Calculated properties

At the DFT-r2SCAN level, IrNbTa<sub>2</sub> [P4<sub>2</sub>/mmc, #131] shows a 400–700 nm absorption cross section per volume of a sphere in water in the small-particle limit of 9.0 μm²/μm³ and a 700–1350 nm absorption cross section per volume of a sphere in water in the small-particle limit of 3.2 μm²/μm³.